Relaxed structures from a DFT study of Ta on Hf's site next to interstitial H in HfO2 (P21/c)

They can include metastable forms and reference structures, such as a clean host or a free molecule. Learned potentials proposed many of the starting structures, and made any amorphous part.

A periodic cell (HHf47O96Ta, charge +2), relaxed in HSE06:
145
Lattice="-4.2463 10.3485 -5.2284 4.2463 10.3485 5.2284 11.134 -5.1742 -5.2284" pbc="T T T"
Hf 7.781 7.545 -8.935
O 6.218 6.427 -7.958
O 6.69 3.905 -7.729
O 6.704 9.089 -7.728
O 8.517 1.693 -7.055
O 3.413 6.9 -7.052
O 8.54 6.866 -7.053
Hf 5.115 2.798 -6.751
Hf -0.006 7.975 -6.761
Hf 5.125 7.987 -6.753
Hf 7.339 0.201 -6.306
Hf 2.249 5.422 -6.315
Hf 7.333 5.381 -6.319
Hf 2.21 10.556 -6.302
Hf 7.351 10.556 -6.313
O 9.059 -0.886 -6.03
O 3.942 4.303 -6.027
O 9.067 4.295 -6.022
O -1.197 9.469 -6.028
O 3.929 9.478 -6.006
O 9.101 9.472 -6.024
O 10.891 -3.841 -5.35
O 5.765 1.327 -5.339
O 10.894 1.338 -5.339
O 0.632 6.489 -5.341
O 5.776 6.507 -5.343
O 10.914 6.518 -5.305
O 0.641 11.69 -5.34
O 5.783 11.673 -5.336
O 10.908 11.655 -5.348
O 6.251 3.84 -5.112
O 1.114 9.012 -5.108
O 6.257 9.021 -5.115
O 8.086 0.878 -4.437
O 2.968 6.065 -4.431
O 8.088 6.057 -4.435
O -2.169 11.222 -4.435
O 2.939 11.227 -4.36
O 8.105 11.213 -4.431
Hf 9.801 -0.213 -4.14
Hf 9.764 4.944 -4.136
Hf 4.682 4.963 -4.14
Hf -0.462 10.125 -4.147
Hf 4.674 10.134 -4.136
Hf 9.811 10.119 -4.134
Hf 9.805 15.308 -4.142
Hf 1.756 12.76 -3.756
Hf 6.89 2.363 -3.696
Hf 12.024 2.366 -3.688
Hf 1.773 7.54 -3.699
Ta 12.023 7.517 -3.682
Hf 6.9 7.551 -3.702
Hf 6.928 12.713 -3.719
Hf 12.016 12.714 -3.704
O 8.622 -1.7 -3.405
O 3.479 3.474 -3.413
O 8.605 3.456 -3.403
O -1.647 8.627 -3.419
O 3.482 8.643 -3.402
O 8.623 8.643 -3.402
O -1.619 13.799 -3.415
O 3.504 13.802 -3.387
O 8.63 13.804 -3.423
O 10.508 6.459 -2.776
O 5.32 1.258 -2.722
O 10.458 1.252 -2.72
O 0.197 6.417 -2.733
O 5.326 6.448 -2.724
O 0.257 11.585 -2.711
O 5.317 11.625 -2.719
O 10.454 11.574 -2.722
O 5.339 16.788 -2.736
O 5.809 -1.249 -2.495
O 0.621 3.91 -2.523
O 5.797 3.924 -2.5
O 10.914 3.926 -2.502
O 10.974 9.039 -2.513
O 0.657 9.069 -2.494
O 5.803 9.103 -2.5
O 0.695 14.252 -2.474
O 5.854 14.292 -2.512
O 12.736 6.907 -1.863
O 2.503 1.715 -1.82
O 7.635 1.703 -1.799
O 12.776 1.711 -1.818
O 2.501 6.905 -1.8
O 7.662 6.87 -1.829
O 7.635 12.064 -1.818
O 2.527 17.218 -1.826
O 2.446 12.207 -1.655
Hf -0.893 2.796 -1.519
Hf 4.223 2.806 -1.538
Hf 9.352 2.791 -1.52
Hf -0.923 7.945 -1.538
Hf 4.222 7.985 -1.531
Hf 9.353 7.98 -1.52
Hf -0.91 13.136 -1.536
Hf 4.396 13.197 -1.532
H 2.081 12.974 -1.177
Hf 1.335 0.209 -1.088
Hf 1.324 5.388 -1.089
Hf 6.46 5.398 -1.095
Hf 11.585 5.366 -1.078
Hf 1.249 10.462 -1.063
Hf 6.469 10.559 -1.083
Hf 1.349 15.76 -1.095
O 3.042 4.306 -0.802
O 8.167 4.287 -0.79
O 13.307 4.307 -0.81
O 8.174 9.465 -0.794
O 3.037 9.552 -0.815
O 3.038 14.587 -0.792
O 4.886 6.511 -0.118
O 10.017 6.496 -0.136
O 4.89 11.699 -0.114
O 0.241 3.842 0.106
O 10.496 3.841 0.109
O 5.358 3.85 0.115
O 0.243 9.029 0.116
O 5.337 9.028 0.113
O 10.489 9.016 0.111
O 5.387 14.205 0.099
O 0.232 19.355 0.107
O 0.298 14.104 0.173
O 2.068 6.05 0.8
O 7.204 6.054 0.79
O 12.342 6.063 0.78
O 7.198 11.219 0.801
O 2.025 11.283 0.847
O 2.084 16.39 0.789
Hf 3.779 4.973 1.083
Hf 8.915 4.965 1.075
Hf 3.803 10.141 1.097
Hf 8.92 10.135 1.096
Hf 3.786 15.307 1.074
Hf 6.021 7.549 1.518
Hf 11.156 7.552 1.522
Hf 6.027 12.717 1.53
O 7.733 8.638 1.819
O 2.6 8.659 1.805
O 2.516 13.775 1.792
O 4.45 6.431 2.497
O 4.429 11.606 2.494
O 4.922 9.095 2.718
Hf 3.355 7.975 3.696

A periodic cell (HHf47O96Ta), relaxed in HSE06:
145
Lattice="-4.2463 10.3485 -5.2284 4.2463 10.3485 5.2284 11.134 -5.1742 -5.2284" pbc="T T T"
Hf 7.795 7.536 -8.932
O 6.226 6.457 -7.928
O 6.694 3.957 -7.701
O 6.698 9.081 -7.698
O 8.646 6.764 -7.149
O 8.525 1.712 -7.037
O 3.396 6.887 -7.04
Hf -0.015 7.976 -6.759
Hf 5.124 2.817 -6.75
Hf 5.107 7.984 -6.737
Hf 7.338 0.213 -6.316
Hf 2.212 5.39 -6.311
Hf 7.359 5.447 -6.263
Hf 2.205 10.566 -6.316
Hf 7.345 10.561 -6.309
O 9.05 -0.885 -6.022
O 3.922 4.297 -6.025
O 9.047 4.301 -5.982
O -1.208 9.451 -6.021
O 3.916 9.481 -6.025
O 9.078 9.485 -6.043
O 5.773 1.326 -5.35
H 7.694 7.61 -5.374
O 0.633 11.684 -5.35
O 10.895 -3.845 -5.337
O 10.894 1.329 -5.338
O 0.634 6.508 -5.344
O 5.705 6.498 -5.309
O 10.879 6.499 -5.333
O 5.776 11.683 -5.334
O 10.892 11.676 -5.346
O 6.232 3.833 -5.111
O 1.111 9.022 -5.109
O 6.172 9.044 -5.059
O -2.15 11.247 -4.481
O 8.076 0.857 -4.429
O 2.942 6.047 -4.426
O 2.947 11.241 -4.438
O 8.088 11.216 -4.424
O 7.963 5.851 -4.22
Hf 9.814 10.15 -4.161
Hf 9.801 -0.221 -4.136
Hf 9.803 4.928 -4.104
Hf 4.672 4.961 -4.139
Hf -0.456 10.14 -4.142
Hf 4.652 10.143 -4.121
Hf 9.812 15.318 -4.124
Ta 6.966 7.543 -3.804
Hf 6.905 2.368 -3.706
Hf 12.031 2.365 -3.699
Hf 1.767 7.545 -3.696
Hf 12.024 7.541 -3.705
Hf 1.775 12.73 -3.71
Hf 6.908 12.724 -3.693
Hf 12.032 12.735 -3.69
O 8.575 8.614 -3.456
O 8.621 -1.709 -3.399
O 8.664 3.378 -3.421
O 3.481 3.463 -3.411
O -1.647 8.663 -3.387
O 3.472 8.652 -3.402
O -1.639 13.83 -3.411
O 3.489 13.827 -3.413
O 8.628 13.815 -3.411
O 5.366 6.459 -2.78
O 10.465 1.24 -2.719
O 5.329 1.256 -2.738
O 0.197 6.435 -2.723
O 10.45 6.43 -2.728
O 0.226 11.608 -2.736
O 5.331 11.604 -2.722
O 10.464 11.616 -2.736
O 5.331 16.777 -2.734
O 5.801 -1.258 -2.501
O 0.672 3.918 -2.498
O 5.801 3.923 -2.504
O 10.937 3.917 -2.488
O 0.672 9.093 -2.489
O 5.84 9.072 -2.526
O 10.89 9.094 -2.514
O 0.683 14.269 -2.504
O 5.807 14.264 -2.497
O 7.641 6.917 -1.88
O 2.524 1.696 -1.838
O 7.633 1.716 -1.807
O 12.772 1.709 -1.811
O 2.533 6.872 -1.826
O 12.767 6.884 -1.819
O 2.525 12.058 -1.819
O 7.652 12.06 -1.819
O 2.527 17.217 -1.841
Hf -0.895 2.803 -1.527
Hf 4.231 2.804 -1.533
Hf 9.36 2.786 -1.519
Hf -0.901 7.989 -1.51
Hf 4.253 7.975 -1.55
Hf 9.359 7.967 -1.526
Hf -0.882 13.148 -1.542
Hf 4.233 13.153 -1.525
Hf 1.336 0.216 -1.097
Hf 1.333 5.393 -1.088
Hf 6.479 5.407 -1.128
Hf 11.595 5.387 -1.077
Hf 1.337 10.564 -1.088
Hf 6.468 10.56 -1.099
Hf 1.337 15.741 -1.092
O 3.041 4.287 -0.796
O 8.191 4.311 -0.822
O 13.308 4.299 -0.786
O 3.053 9.466 -0.801
O 8.186 9.472 -0.814
O 3.043 14.644 -0.791
O 4.899 6.501 -0.143
O 10.019 6.511 -0.119
O 4.891 11.678 -0.118
O 0.235 3.843 0.12
O 10.495 3.848 0.123
O 5.372 3.851 0.104
O 0.244 9.012 0.124
O 5.369 9.017 0.101
O 10.493 9.014 0.113
O 0.248 14.19 0.114
O 5.356 14.194 0.116
O 0.238 19.367 0.122
O 2.087 6.061 0.789
O 7.224 6.076 0.754
O 12.337 6.056 0.805
O 2.08 11.231 0.792
O 7.208 11.224 0.783
O 2.08 16.421 0.791
Hf 3.8 4.96 1.075
Hf 8.922 4.962 1.08
Hf 3.795 10.13 1.078
Hf 8.922 10.136 1.081
Hf 3.788 15.311 1.09
Hf 6.025 7.545 1.512
Hf 11.15 7.55 1.533
Hf 6.02 12.717 1.521
O 2.603 8.646 1.823
O 7.732 8.646 1.812
O 2.595 13.825 1.824
O 4.452 6.434 2.487
O 4.442 11.605 2.497
O 4.925 9.088 2.721
Hf 3.352 7.982 3.7

A periodic cell (HHf47O96Ta, charge -1, net moment 1 μB), relaxed in HSE06:
145
Lattice="-4.2463 10.3485 -5.2284 4.2463 10.3485 5.2284 11.134 -5.1742 -5.2284" pbc="T T T"
Hf 7.801 7.534 -8.933
O 6.233 6.471 -7.923
O 6.688 3.961 -7.699
O 6.706 9.079 -7.718
O 8.688 6.738 -7.187
O 8.524 1.709 -7.034
O 3.392 6.884 -7.041
Hf -0.016 7.974 -6.758
Hf 5.13 2.826 -6.745
Hf 5.121 7.978 -6.727
Hf 7.336 0.208 -6.313
Hf 2.216 5.391 -6.308
Hf 2.208 10.562 -6.312
Hf 7.338 10.556 -6.308
Hf 7.379 5.494 -6.22
O 9.054 -0.889 -6.02
O 3.903 4.278 -6.013
O 9.058 4.296 -5.995
O -1.209 9.451 -6.023
O 3.895 9.458 -6.016
O 9.076 9.478 -6.048
H 7.596 7.515 -5.468
O 0.635 11.681 -5.35
O 10.897 -3.844 -5.335
O 5.773 1.322 -5.348
O 10.891 1.326 -5.335
O 0.629 6.507 -5.346
O 5.627 6.464 -5.311
O 10.888 6.5 -5.336
O 5.771 11.698 -5.333
O 10.901 11.69 -5.344
O 6.225 3.822 -5.105
O 1.104 9.019 -5.106
O 6.185 9.1 -5.112
O -2.143 11.249 -4.495
O 8.075 0.846 -4.424
O 2.922 6.031 -4.411
O 2.952 11.237 -4.435
O 8.096 11.239 -4.438
O 7.987 5.801 -4.24
Hf 9.803 -0.226 -4.134
Hf 9.794 4.924 -4.109
Hf 4.675 4.962 -4.127
Hf -0.459 10.138 -4.14
Hf 4.664 10.125 -4.124
Hf 9.798 10.127 -4.148
Hf 9.816 15.322 -4.111
Ta 6.904 7.534 -3.804
Hf 6.906 2.365 -3.707
Hf 12.029 2.365 -3.695
Hf 1.765 7.543 -3.692
Hf 12.019 7.542 -3.703
Hf 1.781 12.725 -3.711
Hf 6.909 12.725 -3.696
Hf 12.022 12.736 -3.684
O 8.619 -1.708 -3.391
O 8.679 3.349 -3.427
O 3.479 3.456 -3.403
O 3.464 8.647 -3.398
O 8.621 8.638 -3.446
O -1.647 8.656 -3.394
O -1.635 13.831 -3.415
O 3.491 13.828 -3.417
O 8.622 13.83 -3.402
O 10.467 1.234 -2.716
O 5.328 1.251 -2.736
O 0.193 6.43 -2.724
O 5.296 6.422 -2.711
O 10.458 6.423 -2.725
O 0.238 11.605 -2.741
O 5.331 11.614 -2.728
O 10.46 11.61 -2.73
O 5.326 16.781 -2.738
O 5.798 -1.259 -2.499
O 0.675 3.917 -2.499
O 5.812 3.906 -2.5
O 10.941 3.911 -2.481
O 0.668 9.093 -2.489
O 5.817 9.097 -2.511
O 10.926 9.09 -2.501
O 0.685 14.269 -2.503
O 5.804 14.272 -2.496
O 7.607 6.929 -1.872
O 2.523 1.695 -1.836
O 7.634 1.71 -1.802
O 12.776 1.714 -1.814
O 2.512 6.887 -1.81
O 12.776 6.877 -1.821
O 2.527 12.061 -1.818
O 7.656 12.056 -1.824
O 2.525 17.217 -1.836
Hf 9.337 7.973 -1.558
Hf -0.893 2.802 -1.528
Hf 4.233 2.801 -1.533
Hf 9.359 2.787 -1.517
Hf -0.902 7.988 -1.51
Hf 4.256 7.97 -1.549
Hf -0.88 13.147 -1.543
Hf 4.235 13.156 -1.528
Hf 1.334 0.214 -1.098
Hf 1.332 5.393 -1.086
Hf 6.467 5.41 -1.126
Hf 11.592 5.391 -1.076
Hf 1.338 10.562 -1.086
Hf 6.466 10.564 -1.103
Hf 1.33 15.743 -1.084
O 3.045 4.292 -0.799
O 8.192 4.317 -0.829
O 13.308 4.3 -0.776
O 3.052 9.471 -0.798
O 8.178 9.471 -0.804
O 3.042 14.646 -0.793
O 4.892 6.505 -0.115
O 10.016 6.511 -0.123
O 4.891 11.678 -0.12
O 0.24 3.841 0.114
O 5.369 3.848 0.106
O 10.496 3.856 0.126
O 0.255 9.006 0.121
O 5.368 9.016 0.108
O 10.49 9.014 0.113
O 0.252 14.193 0.115
O 5.351 14.189 0.116
O 0.24 19.376 0.129
O 2.083 6.056 0.794
O 7.219 6.073 0.76
O 12.341 6.064 0.805
O 2.083 11.233 0.793
O 7.207 11.226 0.787
O 2.078 16.419 0.797
Hf 3.802 4.963 1.079
Hf 8.923 4.969 1.076
Hf 3.793 10.128 1.077
Hf 8.921 10.132 1.08
Hf 3.787 15.31 1.088
Hf 6.02 7.544 1.518
Hf 11.149 7.552 1.532
Hf 6.022 12.717 1.521
O 2.604 8.646 1.823
O 7.729 8.645 1.815
O 2.6 13.82 1.822
O 4.449 6.431 2.497
O 4.445 11.602 2.496
O 4.923 9.086 2.725
Hf 3.348 7.983 3.708

A periodic cell (HHf47O96Ta, charge +2), relaxed in DD-r2SCAN (22% exact exchange):
145
Lattice="-4.2408 10.328 -5.2028 4.2408 10.328 5.2028 11.0645 -5.164 -5.2028" pbc="T T T"
Hf 7.715 7.533 -8.891
O 6.157 6.413 -7.912
O 6.64 3.9 -7.695
O 6.655 9.073 -7.694
O 8.439 1.712 -7
O 3.359 6.906 -6.998
O 8.461 6.875 -6.998
Hf 5.071 2.789 -6.716
Hf -0.024 7.956 -6.726
Hf 5.081 7.968 -6.719
Hf 7.284 0.198 -6.275
Hf 2.217 5.407 -6.284
Hf 7.277 5.367 -6.287
Hf 2.178 10.532 -6.272
Hf 7.295 10.532 -6.282
O 9.01 -0.865 -6.018
O 3.92 4.315 -6.015
O 9.021 4.309 -6.01
O -1.194 9.471 -6.016
O 3.906 9.479 -5.994
O 9.054 9.475 -6.012
O 10.816 -3.832 -5.317
O 5.714 1.326 -5.306
O 10.818 1.337 -5.307
O 0.607 6.478 -5.31
O 5.725 6.496 -5.31
O 10.842 6.508 -5.273
O 10.831 11.635 -5.315
O 0.615 11.668 -5.308
O 5.732 11.651 -5.305
O 6.212 3.831 -5.091
O 1.1 8.992 -5.087
O 6.217 9.001 -5.094
O 8.019 0.856 -4.396
O 2.925 6.031 -4.39
O 8.02 6.024 -4.393
O -2.186 11.179 -4.393
O 8.037 11.17 -4.39
O 2.898 11.185 -4.321
Hf 9.742 -0.209 -4.119
Hf 9.707 4.937 -4.114
Hf 4.649 4.957 -4.119
Hf -0.47 10.109 -4.125
Hf 4.64 10.117 -4.114
Hf 9.752 10.103 -4.114
Hf 9.746 15.281 -4.12
Hf 6.844 2.362 -3.678
Hf 11.952 2.364 -3.67
Hf 1.752 7.529 -3.681
Hf 6.853 7.54 -3.684
Ta 11.952 7.505 -3.662
Hf 1.736 12.736 -3.737
Hf 6.882 12.69 -3.701
Hf 11.945 12.693 -3.684
O 8.584 -1.717 -3.406
O 3.467 3.445 -3.414
O 8.568 3.427 -3.405
O -1.634 8.59 -3.419
O 3.47 8.604 -3.403
O 8.586 8.603 -3.404
O -1.607 13.751 -3.415
O 3.488 13.757 -3.386
O 8.592 13.756 -3.423
O 10.441 6.445 -2.754
O 10.392 1.247 -2.701
O 5.279 1.253 -2.703
O 0.182 6.402 -2.713
O 5.285 6.432 -2.705
O 10.388 11.549 -2.703
O 0.241 11.562 -2.691
O 5.278 11.598 -2.701
O 5.297 16.751 -2.717
O 5.779 -1.245 -2.488
O 0.617 3.904 -2.514
O 5.768 3.918 -2.492
O 10.86 3.921 -2.494
O 10.921 9.023 -2.507
O 0.652 9.054 -2.487
O 5.774 9.086 -2.492
O 0.691 14.226 -2.467
O 5.821 14.264 -2.504
O 2.471 1.733 -1.791
O 7.578 1.72 -1.771
O 12.694 1.729 -1.79
O 2.468 6.912 -1.771
O 7.603 6.878 -1.8
O 12.656 6.91 -1.838
O 7.577 12.061 -1.789
O 2.494 17.205 -1.798
O 2.421 12.194 -1.634
Hf -0.891 2.787 -1.51
Hf 4.199 2.797 -1.528
Hf 9.303 2.781 -1.511
Hf -0.92 7.927 -1.529
Hf 4.198 7.966 -1.522
Hf 9.304 7.961 -1.512
Hf -0.91 13.107 -1.528
Hf 4.368 13.168 -1.523
H 2.049 12.954 -1.161
Hf 1.324 0.205 -1.082
Hf 1.312 5.374 -1.083
Hf 6.422 5.384 -1.089
Hf 11.524 5.352 -1.073
Hf 1.242 10.441 -1.06
Hf 6.432 10.535 -1.078
Hf 1.335 15.727 -1.088
O 3.038 4.318 -0.816
O 8.139 4.299 -0.804
O 13.254 4.32 -0.823
O 8.146 9.468 -0.809
O 3.033 9.552 -0.83
O 3.034 14.579 -0.803
O 4.855 6.5 -0.111
O 9.961 6.485 -0.129
O 4.858 11.678 -0.107
O 0.246 3.832 0.102
O 5.338 3.84 0.109
O 10.451 3.831 0.105
O 0.247 9.008 0.112
O 5.317 9.008 0.108
O 10.444 8.996 0.105
O 5.367 14.175 0.096
O 0.237 19.316 0.103
O 0.305 14.075 0.165
O 2.045 6.017 0.816
O 7.155 6.021 0.806
O 12.27 6.031 0.795
O 7.149 11.176 0.816
O 2.06 16.338 0.805
O 2.007 11.243 0.857
Hf 3.765 4.966 1.079
Hf 8.876 4.959 1.071
Hf 3.789 10.125 1.092
Hf 8.881 10.119 1.091
Hf 3.772 15.28 1.071
Hf 5.994 7.537 1.511
Hf 11.103 7.541 1.515
Hf 6 12.695 1.523
O 2.605 8.624 1.779
O 7.715 8.6 1.791
O 2.522 13.73 1.768
O 4.428 6.417 2.491
O 4.408 11.581 2.488
O 4.912 9.079 2.701
Hf 3.351 7.957 3.68

A periodic cell (HHf47O96Ta), relaxed in DD-r2SCAN (22% exact exchange):
145
Lattice="-4.2408 10.328 -5.2028 4.2408 10.328 5.2028 11.0645 -5.164 -5.2028" pbc="T T T"
Hf 7.729 7.521 -8.89
O 6.165 6.437 -7.885
O 6.646 3.947 -7.668
O 6.65 9.06 -7.663
O 8.573 6.757 -7.107
O 8.45 1.726 -6.985
O 3.344 6.893 -6.987
Hf 5.081 2.805 -6.716
Hf -0.033 7.955 -6.725
Hf 5.063 7.964 -6.704
Hf 7.284 0.208 -6.284
Hf 2.181 5.375 -6.28
Hf 2.174 10.541 -6.286
Hf 7.288 10.534 -6.276
Hf 7.301 5.423 -6.236
O 9.003 -0.864 -6.009
O 3.901 4.309 -6.014
O 8.995 4.304 -5.964
O -1.206 9.45 -6.009
O 3.893 9.482 -6.015
O 9.024 9.477 -6.024
O 10.82 -3.837 -5.306
O 5.724 1.324 -5.318
O 10.819 1.327 -5.305
O 0.61 6.496 -5.311
O 5.666 6.49 -5.281
O 10.803 6.486 -5.302
H 7.663 7.6 -5.326
O 0.608 11.662 -5.319
O 5.725 11.661 -5.301
O 10.818 11.653 -5.314
O 6.194 3.823 -5.091
O 1.097 9.001 -5.089
O 6.131 9.026 -5.039
O 8.011 0.834 -4.388
O 2.904 6.015 -4.387
O -2.164 11.205 -4.447
O 2.905 11.197 -4.398
O 8.023 11.173 -4.384
O 7.901 5.829 -4.186
Hf 9.743 -0.219 -4.114
Hf 9.741 4.922 -4.083
Hf 4.639 4.954 -4.118
Hf -0.464 10.122 -4.121
Hf 4.619 10.125 -4.101
Hf 9.755 10.13 -4.136
Hf 9.753 15.289 -4.103
Ta 6.923 7.533 -3.78
Hf 6.86 2.366 -3.687
Hf 11.959 2.362 -3.68
Hf 1.746 7.532 -3.678
Hf 11.953 7.528 -3.686
Hf 1.754 12.707 -3.691
Hf 6.862 12.701 -3.675
Hf 11.961 12.711 -3.672
O 8.584 -1.728 -3.4
O 3.469 3.436 -3.413
O 8.624 3.354 -3.42
O -1.637 8.628 -3.385
O 3.46 8.614 -3.404
O 8.537 8.588 -3.439
O -1.629 13.783 -3.41
O 3.477 13.778 -3.413
O 8.591 13.765 -3.411
O 5.325 6.443 -2.759
O 10.4 1.233 -2.699
O 5.289 1.25 -2.718
O 0.182 6.419 -2.703
O 10.385 6.415 -2.708
O 0.211 11.58 -2.717
O 5.291 11.577 -2.702
O 10.398 11.588 -2.716
O 5.291 16.739 -2.714
O 5.772 -1.255 -2.493
O 0.669 3.911 -2.491
O 5.772 3.916 -2.496
O 10.882 3.91 -2.48
O 0.668 9.074 -2.481
O 5.812 9.053 -2.519
O 10.841 9.076 -2.504
O 0.677 14.24 -2.496
O 5.779 14.236 -2.489
O 7.588 6.918 -1.852
O 2.493 1.711 -1.813
O 7.576 1.733 -1.779
O 12.691 1.721 -1.784
O 2.502 6.876 -1.799
O 12.686 6.889 -1.792
O 2.493 12.052 -1.792
O 7.596 12.054 -1.791
O 2.496 17.199 -1.814
Hf -0.893 2.793 -1.518
Hf 4.209 2.794 -1.525
Hf 9.311 2.776 -1.51
Hf 9.312 7.949 -1.514
Hf -0.899 7.968 -1.501
Hf 4.23 7.954 -1.542
Hf -0.883 13.115 -1.534
Hf 4.21 13.122 -1.516
Hf 1.325 0.211 -1.093
Hf 1.321 5.378 -1.082
Hf 6.443 5.39 -1.122
Hf 11.533 5.372 -1.072
Hf 1.325 10.538 -1.082
Hf 6.432 10.533 -1.093
Hf 1.325 15.704 -1.086
O 3.037 4.296 -0.81
O 8.163 4.32 -0.835
O 13.255 4.308 -0.799
O 3.05 9.465 -0.815
O 8.157 9.471 -0.822
O 3.04 14.632 -0.803
O 4.869 6.488 -0.137
O 9.964 6.498 -0.11
O 4.861 11.655 -0.112
O 0.241 3.833 0.115
O 5.353 3.841 0.099
O 10.451 3.837 0.118
O 0.248 8.992 0.12
O 5.35 8.995 0.095
O 10.449 8.993 0.109
O 0.252 14.158 0.11
O 5.338 14.163 0.111
O 0.244 19.325 0.116
O 2.065 6.03 0.802
O 7.178 6.043 0.768
O 12.266 6.022 0.819
O 2.058 11.187 0.806
O 7.161 11.181 0.798
O 2.059 16.368 0.805
Hf 3.786 4.953 1.071
Hf 8.884 4.954 1.076
Hf 3.781 10.112 1.074
Hf 8.883 10.117 1.078
Hf 3.775 15.283 1.086
Hf 5.998 7.531 1.505
Hf 11.099 7.536 1.526
Hf 5.994 12.694 1.513
O 2.609 8.608 1.798
O 7.714 8.607 1.787
O 2.602 13.776 1.798
O 4.431 6.417 2.481
O 4.422 11.578 2.489
O 4.915 9.07 2.702
Hf 3.348 7.961 3.683

A periodic cell (HHf47O96Ta, charge -1, net moment 1 μB), relaxed in DD-r2SCAN (22% exact exchange):
145
Lattice="-4.2408 10.328 -5.2028 4.2408 10.328 5.2028 11.0645 -5.164 -5.2028" pbc="T T T"
Hf 7.735 7.519 -8.893
O 6.174 6.453 -7.881
O 6.642 3.953 -7.666
O 6.659 9.058 -7.684
O 8.618 6.728 -7.151
O 8.45 1.723 -6.983
O 3.341 6.89 -6.989
Hf 5.087 2.814 -6.712
Hf -0.033 7.954 -6.726
Hf 5.075 7.96 -6.695
Hf 7.283 0.204 -6.283
Hf 2.185 5.376 -6.278
Hf 2.176 10.538 -6.283
Hf 7.283 10.529 -6.277
Hf 7.322 5.471 -6.193
O 9.007 -0.868 -6.008
O 3.881 4.289 -6.003
O 9.006 4.3 -5.977
O -1.206 9.45 -6.013
O 3.872 9.461 -6.007
O 9.024 9.471 -6.032
H 7.573 7.501 -5.417
O 10.822 -3.835 -5.306
O 5.724 1.32 -5.317
O 10.817 1.324 -5.304
O 0.605 6.496 -5.315
O 5.589 6.456 -5.285
O 10.81 6.487 -5.305
O 0.61 11.66 -5.32
O 5.721 11.675 -5.302
O 10.827 11.668 -5.314
O 6.185 3.811 -5.089
O 1.091 8.999 -5.087
O 6.143 9.079 -5.093
O -2.157 11.209 -4.464
O 8.009 0.823 -4.384
O 2.884 6.001 -4.374
O 2.911 11.194 -4.397
O 8.032 11.199 -4.403
O 7.915 5.766 -4.202
Hf 9.746 -0.224 -4.114
Hf 9.733 4.918 -4.088
Hf 4.642 4.954 -4.108
Hf -0.466 10.121 -4.12
Hf 4.632 10.109 -4.105
Hf 9.742 10.111 -4.126
Hf 9.758 15.294 -4.092
Ta 6.864 7.522 -3.782
Hf 6.862 2.364 -3.69
Hf 11.958 2.363 -3.678
Hf 1.745 7.531 -3.675
Hf 11.948 7.529 -3.685
Hf 1.76 12.703 -3.694
Hf 6.864 12.702 -3.679
Hf 11.951 12.713 -3.667
O 8.582 -1.726 -3.394
O 8.642 3.321 -3.428
O 3.467 3.43 -3.407
O -1.637 8.623 -3.392
O 3.452 8.61 -3.402
O 8.582 8.617 -3.429
O -1.624 13.785 -3.416
O 3.478 13.781 -3.418
O 8.585 13.781 -3.404
O 5.289 1.246 -2.718
O 10.402 1.226 -2.697
O 0.178 6.415 -2.705
O 5.26 6.403 -2.695
O 10.392 6.409 -2.708
O 0.224 11.579 -2.724
O 5.291 11.59 -2.71
O 10.396 11.585 -2.712
O 5.287 16.745 -2.719
O 5.769 -1.256 -2.493
O 0.671 3.911 -2.493
O 5.783 3.898 -2.495
O 10.886 3.905 -2.475
O 0.664 9.076 -2.483
O 5.786 9.083 -2.502
O 10.877 9.074 -2.493
O 0.68 14.241 -2.496
O 5.776 14.244 -2.49
O 2.492 1.712 -1.813
O 7.577 1.727 -1.776
O 12.696 1.727 -1.79
O 2.483 6.891 -1.786
O 7.556 6.93 -1.842
O 12.696 6.882 -1.796
O 7.601 12.049 -1.798
O 2.496 12.056 -1.792
O 2.494 17.201 -1.811
Hf -0.891 2.793 -1.521
Hf 4.21 2.792 -1.527
Hf 9.311 2.777 -1.51
Hf -0.9 7.968 -1.502
Hf 4.233 7.951 -1.542
Hf 9.291 7.957 -1.546
Hf -0.88 13.116 -1.537
Hf 4.212 13.126 -1.521
Hf 1.324 0.21 -1.096
Hf 1.321 5.379 -1.083
Hf 6.433 5.393 -1.122
Hf 11.531 5.376 -1.072
Hf 1.326 10.537 -1.082
Hf 6.429 10.539 -1.098
Hf 1.318 15.707 -1.08
O 3.042 4.302 -0.814
O 8.165 4.325 -0.844
O 13.255 4.309 -0.791
O 3.048 9.47 -0.813
O 8.148 9.47 -0.812
O 3.038 14.636 -0.807
O 4.863 6.494 -0.111
O 9.963 6.499 -0.116
O 4.86 11.656 -0.116
O 0.246 3.831 0.107
O 5.351 3.838 0.1
O 10.453 3.844 0.119
O 0.259 8.987 0.115
O 5.348 8.996 0.103
O 10.445 8.993 0.107
O 0.256 14.161 0.109
O 5.332 14.159 0.109
O 0.246 19.335 0.122
O 2.063 6.026 0.805
O 7.173 6.039 0.773
O 12.27 6.031 0.818
O 2.061 11.191 0.805
O 7.16 11.183 0.801
O 2.058 16.367 0.81
Hf 3.788 4.956 1.073
Hf 8.885 4.961 1.071
Hf 3.779 10.11 1.071
Hf 8.882 10.114 1.076
Hf 3.773 15.283 1.083
Hf 5.994 7.531 1.509
Hf 11.097 7.538 1.523
Hf 5.995 12.694 1.512
O 2.61 8.61 1.797
O 7.71 8.607 1.789
O 2.607 13.772 1.795
O 4.429 6.415 2.488
O 4.424 11.577 2.487
O 4.913 9.068 2.705
Hf 3.344 7.962 3.689
